{"compound": "NbZr3Hf2N6", "space_group": "P3m1", "method": "DFT (r2SCAN)", "density of states within about 0.4 eV of the Fermi level [states/eV per atom]": 0.268}
{"compound": "Nb5TaN6", "space_group": "Imm2", "system": "-3% [001] uniaxial strain, lateral dimensions fixed", "method": "DFT (r2SCAN)", "density of states within about 0.4 eV of the Fermi level [states/eV per atom]": 0.098, "energy relative to the unstrained cell [meV/atom]": 20.20, "uniaxial stress, positive in tension [GPa]": -19.98}
{"compound": "HfZrTi2N2", "space_group": "P21", "system": "-3.6% biaxial strain in the (010) plane", "method": "DFT (r2SCAN)", "density of states within about 0.4 eV of the Fermi level [states/eV per atom]": 0.483}
{"compound": "Ca3SbVO7", "space_group": "I4mm", "method": "DFT (LDA)", "density of states within about 0.4 eV of the Fermi level [states/eV per atom]": 0.250, "spin polarisation near the Fermi level [%]": 73.34, "largest spin moment on one atom [μB]": 1.544}
{"compound": "ZrTi3Se8", "space_group": "C222", "method": "GFN1-xTB (tight binding)", "density of states within about 0.4 eV of the Fermi level [states/eV per atom]": 0.961}
{"compound": "WVO5", "space_group": "Pmm2", "method": "DFT (PBE)", "density of states within about 0.4 eV of the Fermi level [states/eV per atom]": 0.244, "spin polarisation near the Fermi level [%]": 22.41, "largest spin moment on one atom [μB]": 0.568}
{"compound": "Nb2TaTi3C6", "space_group": "P-6", "system": "constrained to the V3TaNb2C6 lattice", "method": "DFT (LDA)", "density of states within about 0.4 eV of the Fermi level [states/eV per atom]": 0.669}
{"compound": "TaZrHf2O8", "space_group": "Pmm2", "system": "-0.5% equibiaxial strain in (001)", "method": "DFT (PBEsol)", "remark": "doubtful", "density of states within about 0.4 eV of the Fermi level [states/eV per atom]": 0.297}
{"compound": "Ir3WO8", "space_group": "R-3", "system": "ε_biax = +2.4% in the (0001) plane, all other strains zero", "method": "DFT (PBEsol)", "density of states within about 0.4 eV of the Fermi level [states/eV per atom]": 0.321, "energy relative to the unstrained cell [meV/atom]": 23.69, "mean in-plane stress, positive in tension [GPa]": 15.55}
{"compound": "WTa5N6", "space_group": "P-31m", "method": "DFT (PBE)", "density of states within about 0.4 eV of the Fermi level [states/eV per atom]": 0.294}
{"compound": "Ir2Sr3S7", "space_group": "C2/m", "method": "optB88-vdW", "density of states within about 0.4 eV of the Fermi level [states/eV per atom]": 0.493}
{"compound": "SnMoO4", "space_group": "Cmmm", "method": "DFT (PBEsol)", "density of states within about 0.4 eV of the Fermi level [states/eV per atom]": 0.437, "largest spin moment on one atom [μB]": 1.373}
{"compound": "Pb2Li7", "space_group": "Cmmm", "system": "uniaxial strain ε = +1.5% along [100]", "method": "vdW-DF-C09", "density of states within about 0.4 eV of the Fermi level [states/eV per atom]": 0.204}
{"compound": "FeCl2", "space_group": "C2/m", "method": "r2SCAN+rVV10", "remark": "not the ground state; doubtful", "density of states within about 0.4 eV of the Fermi level [states/eV per atom]": 0.744}
{"compound": "SnCo2Si", "space_group": "Imm2", "system": "-1% equibiaxial strain in (100)", "method": "DFT (r2SCAN)", "density of states within about 0.4 eV of the Fermi level [states/eV per atom]": 0.538}
{"compound": "Al8Co2InCa", "space_group": "Cmmm", "method": "DFT (PBE)", "density of states within about 0.4 eV of the Fermi level [states/eV per atom]": 0.269}